Calculated properties

In3Ga3As2P4 (space group #8); r2SCAN (remark: doubtful: it includes the strain energy of another functional's geometry); enthalpy of mixing ΔH_mix from the R3m end members InGaAs2 and InGaP2 3.529 meV per atom